Computed values

Formula; Space group; Case; Functional; Result
NiCaGeH; P4/nmm; +1% biaxial strain in the (100) plane; PET-OMat-S (machine-learned potential); "energy relative to the unstrained structure 0.958 meV atom⁻¹; mean biaxial stress (tension positive) 1.022 GPa"
Sr2Mn2CuO5 (strontium manganese copper oxide); C2/m; -; PBE+U; ΔHf -2.23 eV per atom
InY6BN8; C2/m; -; DFT (LDA); computed lowest direct band-gap energy E_dir 0.922 eV
ZrWSi4; F222; -; DFT-PBE; volume per atom 15.1 A^3/atom